Simulation summary

We ran DFT (PBEsol) on Pd2GeSi [Pmc2_1, orthorhombic] and found that its mass density is 8.546 g cm⁻³, its average nearest-neighbour interatomic distance is 2.456 Å, its unit-cell parameter a is 3.498 Å, its b lattice parameter is 6.165 Å, its cell length c is 5.651 Å and its mean distance d_avg of the 10 nearest atoms from the Pd site is 2.689 Å.